Calculated properties

Compound & Space group & Theory & Direction-averaged hole mass m$_h$ (harmonic mean) [m_0] \\
\hline
ZrSiC$_2$ & R3m & LDA & 0.737 \\